First-principles data

gas-phase reaction ZrBr4 → ZrBr3 + Br by r2SCAN+rVV10//PBE0-D3(BJ) (remark: not checked against measurements) => reaction enthalpy Δ_rH at T = 298 K 416.0 kJ/mol
the gas-phase reaction CH3I → CH3 + I by CCSD(T)//PBE0-D3(BJ) => reaction enthalpy Δ_rH at T = 298 K 231.2 kJ/mol
gas-phase reaction Mo(OEt)4 → MoH(OEt)3 + MeCHO by ωB97M(2)//PBE0-D3(BJ) (remark: not checked against measurements) => reaction enthalpy ΔH_r at T = 298 K 124.5 kJ/mol
gas-phase reaction CH3CH2CH2N(CH3)CH3 → CH3CH2CH2 + N(CH3)2 by PBE0-D3(BJ) (remark: not checked against measurements) => reaction enthalpy Δ_rH at T = 298 K 310.3 kJ/mol, reaction entropy change, ΔS_r, at 298 K and 1 bar 206 J/(mol K)
gas-phase reaction SiH3OCH(CH3)2 → SiH3OCHCH3 + CH3 by PBE0-D3(BJ) (remark: not checked against measurements) => reaction enthalpy Δ_rH at T = 298 K 349.4 kJ/mol, reaction entropy change, ΔS_r, at 298 K and 1 bar 175 J/(mol K)
gas-phase reaction B(NEt2)3 + HF → BF(NEt2)2 + HNEt2 by r2SCAN-D4//PBE0-D3(BJ) (remark: not checked against measurements) => reaction enthalpy ΔH_r at T = 298 K -77.0 kJ/mol
gas-phase reaction CH3CH2C(O)CHCHCCH → CH2C(O)CHCHCCH + CH3 by rev-vdW-DF2//PBE0-D3(BJ) (remark: not checked against measurements) => reaction enthalpy Δ_rH at T = 298 K 340.0 kJ/mol
gas-phase reaction Hf(NMe2)4 + HF → HfF(NMe2)3 + HNMe2 by ωB97M-V//PBE0-D3(BJ) (remark: not checked against measurements) => reaction enthalpy ΔH_r at T = 298 K -117.0 kJ/mol, free energy change ΔG for the reaction at 298 K, 1 bar -124 kJ/mol, free energy change ΔG for the reaction at 500 K, 1 bar -130 kJ/mol, free energy change ΔG for the reaction at 700 K, 1 bar -135 kJ/mol